First-principles data

Cs3Cd(NO3)I4 (Pnma) by r2SCAN+rVV10 → a-axis hole mass mh,a 1.9 m_0, hole effective mass along [010] 3.8 m_0, effective mass of holes in the c direction 6.2 m_0
SrTeSe2 (Pm) by r2SCAN+rVV10 → mh* (17° from a*) 0.85 m_0, hole effective mass along [010] 1.7 m_0, hole effective mass at 17° from the c axis 4.5 m_0
Ba4Te3Br2 (#12) by r2SCAN+rVV10 → hole effective mass along [010] 0.69 m_0, a-axis hole mass mh,a 1.4 m_0
C7H12O10PbS (P-1) by r2SCAN+rVV10 → hole effective mass at 6° from the a axis 3.2 m_0, hole effective mass at 19° from the c axis 13 m_0
MgBe2Te3 (#9) by r2SCAN+rVV10 → hole effective mass perpendicular to the ab plane 0.28 m_0, a-axis hole mass mh,a 1.0 m_0, hole effective mass along [010] 1.1 m_0
CaBiBS4 (C2/m) by r2SCAN+rVV10 → hole effective mass along [010] 0.30 m_0, m*h (14° off [10−1]) 1.1 m_0, m*h (11° off [101]) 13 m_0
C12H16Cl2N4O5 (#2) by r2SCAN+rVV10 → mh* (5° from b*) 2.2 m_0, m*h (23° off [101]) 11 m_0, m*h (6° off [10−1]) 42 m_0
SrNbVO6 (#143) by r2SCAN → in-plane (ab) hole effective mass 3.7 m_0, effective mass of holes in the c direction 6.3 m_0
2-MnP4 by r2SCAN → m*h (19° off [1−11]) 0.98 m_0, m*h (15° off [110]) 1.8 m_0, m*h (19° off [1−1−1]) 2.3 m_0
K3Lu(PO4)2 (P-3) by r2SCAN → in-plane (ab) hole effective mass 26 m_0, effective mass of holes in the c direction 12 m_0
PrTmS3 (#11) by r2SCAN → mh* (15° from a*) 0.43 m_0, hole effective mass along [010] 1.3 m_0, hole effective mass at 15° from the c axis 1.6 m_0
PbZrGeO5 (#15) by r2SCAN → hole effective mass along [010] 0.76 m_0, mh* (19° from a*) 1.1 m_0, hole effective mass at 19° from the c axis 2.5 m_0
ZrSnF6 (#67) by r2SCAN+rVV10 → hole effective mass along [010] 1.1 m_0, effective mass of holes in the c direction 1.4 m_0, a-axis hole mass mh,a 9.0 m_0
RbAcSnS3 (#11) by r2SCAN+rVV10 → hole effective mass along [010] 0.44 m_0, m*h (6° off [101]) 15 m_0
C10H8Cl2CoN2 (#2) by r2SCAN+rVV10 → hole mass mh at 18° off the b-axis 20 m_0
Sb2AsS2 (#12) by r2SCAN+rVV10 → hole effective mass at 10° from the c axis 0.21 m_0, mh* (10° from a*) 0.37 m_0, hole effective mass along [010] 0.78 m_0
Gd2MoO3(SeO3)3 (P-1) by r2SCAN → m*h (21° off [01−1]) 3.5 m_0, mh* (19° from a*) 6.1 m_0, m*h (15° off [111]) 9.1 m_0
K2NaCo(CN)6 (P21/c) by r2SCAN → hole effective mass at 2° from the normal to the ab plane 9.7 m_0, effective hole mass at right angles to that direction 14 m_0
Na2MnFeO4 (#10) by r2SCAN+U → hole effective mass along [010] 0.73 m_0, a-axis hole mass mh,a 1.7 m_0
Y3ScO4Br4 (#38) by r2SCAN+rVV10 → effective mass of holes in the c direction 1.1 m_0, a-axis hole mass mh,a 2.4 m_0, hole effective mass along [010] 2.5 m_0
NaSc2F7 (#65) by r2SCAN → a-axis hole mass mh,a 1.8 m_0, hole effective mass along [010] 26 m_0
SrSI (#12) by r2SCAN+rVV10 → hole effective mass at 11° from the normal to the ab plane 1.4 m_0, hole effective mass at 11° from the a axis 2.0 m_0, hole effective mass along [010] 2.2 m_0
La2(C3H2O6)3·6H2O (#155) by r2SCAN+rVV10 → in-plane (ab) hole effective mass 6.5 m_0, effective mass of holes in the c direction 2.5 m_0
K2AgIrCl6 (#148) by r2SCAN+rVV10 → in-plane (ab) hole effective mass 2.7 m_0, effective mass of holes in the c direction 2.6 m_0
La2ZnCoO6 (R-3) by r2SCAN+U → in-plane (ab) hole effective mass 1.9 m_0, effective mass of holes in the c direction 1.2 m_0
CoGa2O4 (Imma) by r2SCAN+U → hole effective mass along [010] 1.4 m_0, a-axis hole mass mh,a 1.6 m_0, effective mass of holes in the c direction 21 m_0
Ba4Bi3SbO12 (C2/m) by r2SCAN → m*h (3° off [10−1]) 3.4 m_0, effective hole mass at right angles to that direction 0.55 m_0
CsLiO (#64) by r2SCAN+rVV10 → hole effective mass along [010] 3.0 m_0, effective mass of holes in the c direction 3.1 m_0, a-axis hole mass mh,a 17 m_0
CuBSeS (Cc) by r2SCAN → mh* (6° from a*) 0.23 m_0, hole effective mass along [010] 0.83 m_0, hole effective mass at 6° from the c axis 2.0 m_0
Tl2CdZnF6 (#123) by r2SCAN → in-plane (ab) hole effective mass 0.63 m_0
TlEuI3 (#63) by r2SCAN+rVV10 → a-axis hole mass mh,a 20 m_0, effective mass of holes in the c direction 28 m_0
Ra2CeO4 (#55) by r2SCAN → a-axis hole mass mh,a 2.7 m_0, effective mass of holes in the c direction 4.5 m_0, hole effective mass along [010] 6.3 m_0